DFT results

At the HSE06 level, a C interstitial in diamond cubic elemental silicon (neutral charge state) (remark: rough, as its electronic state depends on the k-points; rough, as an atom is too loosely held to be harmonic) shows a stretching force constant between C and Si (the nearest Si) of 25.0 eV/Å² and a stretching force constant between C and Si (the 2nd to 3rd nearest Si) of 16.1 eV/Å².